{"formula": "PtFeO4", "sg": "No. 109", "xc": "HSE06", "calculated band gap in one spin channel [eV]": 2.83}
{"formula": "FeMn3Na3S8", "sg": "No. 166", "xc": "HSE06", "calculated band gap in one spin channel [eV]": 2.34}
{"formula": "CrMn3Na3S8", "sg": "No. 166", "xc": "HSE06", "calculated band gap in one spin channel [eV]": 2.69}
{"formula": "RhCu2Cl6", "sg": "No. 2", "xc": "HSE06", "calculated band gap in one spin channel [eV]": 3.21}
{"formula": "Zr6MgO12", "sg": "No. 148", "xc": "HSE06", "calculated band gap in one spin channel [eV]": 5.52}
{"formula": "ZnHg2KF8", "sg": "No. 2", "xc": "HSE06", "calculated band gap in one spin channel [eV]": 4.10}
{"formula": "FeCeBa2O6", "sg": "No. 225", "xc": "HSE06", "calculated band gap in one spin channel [eV]": 3.54}
{"formula": "Mn2BiSe4", "sg": "No. 63", "xc": "HSE06", "calculated band gap in one spin channel [eV]": 1.66}